| crystal | space group | method | remark | result | lab value |
|---|---|---|---|---|---|
| C13H9AlBCl6N | P-1 | r2SCAN+rVV10 | - | conduction-band effective mass 4.40 mₑ | - |
| PdAu2 intermetallic | C2/m | r²SCAN | - | absorption cross section per unit volume of a small sphere in water from 400 to 700 nm 20 μm²/μm³; absorption cross section per unit volume of a small sphere in water from 700 to 1350 nm 5.5 μm²/μm³ | - |
| Ir2CrGe (iridium chromium germanide) | I4/mmm | r²SCAN | - | real part of the dielectric constant at a wavelength of 633 nm 18; optical dielectric constant (imaginary part, 633 nm) 34 | - |
| BaBi2Te4 (barium bismuth telluride) | Cmcm | r2SCAN+rVV10 | - | stiffness matrix element C11 69.9 GPa; stiffness matrix element C12 32.4 GPa; stiffness matrix element C13 25.9 GPa; stiffness matrix element C22 52.2 GPa; stiffness matrix element C23 35.3 GPa; stiffness matrix element C33 56.8 GPa | - |
| CaNi2O4 | P2/c | HSE | - | theoretical lowest direct bandgap 2.23 eV | - |
| Sr3TbRhO6 (strontium terbium rhodium oxide) | R-3c | r²SCAN | 4f levels left out | pressure coefficient of the band gap dE_g/dP 14.0 meV/GPa; theoretical derivative of the band gap with respect to ln V -1.64 eV; theoretical dE_g^dir/d ln V -1.82 eV; inverse volume compressibility 117 GPa | - |
| Hf3TiZn4 intermetallic | P4/mmm | r²SCAN | - | average Bader charge of Hf 1.06 e; average Bader charge of Ti 1.08 e; average Bader charge of Zn -1.06 e | - |
| Mn21Ru2C6 (manganese ruthenium carbide) | Fm-3m | r²SCAN | - | E_form 0.0 eV/atom | - |
| Mg2PdAg intermetallic | P4/mmm | r²SCAN | - | modulus of rigidity (G) 31.6 GPa; Young's modulus 84.2 GPa; ν 0.33; theoretical density 6.46 g/cm³; inverse volume compressibility 83.1 GPa; elastic anisotropy index Aᵁ 2.8 | - |
| BeGeSb2 | I-42d | r2SCAN+rVV10 | - | mean Bader basin volume V_Bader of Be 3.5 Å³; mean Bader basin volume V_Bader of Ge 23.9 Å³; mean Bader basin volume V_Bader of Sb 36.5 Å³ | - |
| Li3OsH7 | Cm | r²SCAN | - | cohesive energy including spin-orbit coupling 2.98 eV/atom | - |
| Zr9Mo4O3 (zirconium molybdenum oxide) | P6_3/mmc | r²SCAN | - | DOS(E_F) 0.62 per eV per atom | - |
| SrNiZn2 intermetallic | Cmcm | r²SCAN | - | modulus of rigidity (G) 24.7 GPa; Young's modulus 63.9 GPa; ν 0.30; theoretical density 5.75 g/cm³; inverse volume compressibility 51.3 GPa; elastic anisotropy index Aᵁ 0.40 | - |
| CsMgCl3 | P63/mmc | r2SCAN+rVV10 | - | modulus of rigidity (G) 10.1 GPa; Young's modulus 25.9 GPa; ν 0.29; theoretical density 3.19 g/cm³; inverse volume compressibility 20.0 GPa; elastic anisotropy index Aᵁ 2.3 | density = 3.07 g/cm³ (hexagonal, CsNiCl3 type, single crystal, directly measured density) |
| C14H18Co2N2O14 | P-1 | r2SCAN+U+rVV10 | - | distance between the nearest hydrogen and oxygen atoms 0.97 angstrom; distance between the nearest hydrogen and carbon atoms 1.08 angstrom; distance between the nearest carbon and oxygen atoms 1.25 angstrom; distance between the nearest nitrogen and carbon atoms 1.34 angstrom; smallest carbon–carbon separation d_min 1.38 angstrom; distance between the nearest cobalt and oxygen atoms 2.05 angstrom | - |
| CrOF | Pmmn | r2SCAN+U+rVV10 | - | electric field gradient V_zz at Cr 1.31 ×10²¹ V/m²; η_Q(Cr) 0.21; Cr NQCC (absolute value) 4.74 MHz; frequency of the uppermost Cr NQR line 2.39 MHz; electric field gradient V_zz at O -1.91 ×10²¹ V/m²; η_Q(O) 0.99 | - |